DFT results

| formula | symmetry | theory | remark | result |
|---|---|---|---|---|
| ErNi2P2 | I4/mmm | r2SCAN+rVV10, from the optical spectrum | - | ωp,intra 4.31 eV |
| SrW2O6 | C2/m | r2SCAN+U | without scattering by spins | κL along a at 300 K (BTE, r2SCAN+U) 5.19 W/m·K; lattice thermal conductivity along the b axis at 300 K (BTE, r2SCAN+U) 5.80 W/m·K; κL along c at 300 K (r2SCAN+U, phonon BTE) 3.06 W/m·K; largest eigenvalue of κ_lat (r2SCAN+U, phonon BTE, T = 300 K) 5.80 W/m·K; average lattice thermal conductivity of the isotopically pure crystal at 300 K (BTE, r2SCAN+U) 4.71 W/m·K |